| formula | case | functional | remark | E$_{bind}$ (E$_{F}$ at Si VBM, relative to interstitial F at 8.1 Å depth in Si, positive = bound) [eV] | F binding energy referenced to an interstitial site 8.1 Å inside the Si (Fermi level at the center of the Si bandgap, positive if favorable) [eV] | energy cost of moving the bound F to an interstitial site 8.1 Å into the Si when the Fermi level lies at the Si conduction band minimum (CBM) [eV] |
|---|---|---|---|---|---|---|
| a Si dangling bond (backed by three Si) with added F near the interface of SiO2 on Si(001) (model 3) | 0.9 Å into the Si from interface 2 | DFT (r2SCAN) | one site in one model; the site was built around H, so may be tight; a lower structure may be missing; not checked against measurements | 2.37 | 2.75 | 2.84 |